DFT results

compound  symmetry  method  result
TiNiIn  Amm2  DFT-LDA  volume per atom 16 A^3/atom
ZrWS2  Pmm2  MACE-MPA-0 (machine-learned potential)  E_f -0.8 eV per atom